InSn (space group #12), (100) surface, 10.8 Å film by PBEsol => density of states N(E) averaged over approximately E$_{F}$ ± 0.2 eV 0.471 states/eV per atom
InN, (11$\bar{2}$0) surface, 7.2 Å film by PBE+D3(BJ) => ionization energy 5.3 eV